Computed values

r²SCAN+rVV10 predicts that V2O5 (space group Cmcm) (remark: has imaginary modes) has a frequency of the most unstable phonon mode of -37 cm-1, a phonon cutoff frequency of 1123 cm-1 and a maximum ω_LO(Γ) of 1123 cm-1.
r²SCAN with spin–orbit coupling predicts that electrons in SrRh2(SeO3)4 (space group P2/m) has a thermopower S with 1e+18 carriers/cm³ at 600 K of -770 uV/K, a thermopower S with 1e+19 carriers/cm³ at 600 K of -571 uV/K, a thermopower S with 1e+20 carriers/cm³ at 600 K of -373 uV/K and a thermopower S with 1e+21 carriers/cm³ at 600 K of -179 uV/K.